Computed values

With PBEsol ΔSCF on r2SCAN+rVV10 geometries, we obtain for a C atom (bonded to H, C and S, and to O of the surface) of intact adsorbed thiophene on (2×2)-O/Ru(0001) (0.25 ML, hcp hollow) (at a coverage of 0.99/nm²) (remark: its lab check passed, but had no case like this; partly dissociated, with a bond stretched by over 18%; a bond of the surface opens) a C 1s BE (vs. EF, one-point calibration to experiment) of 285.70 eV.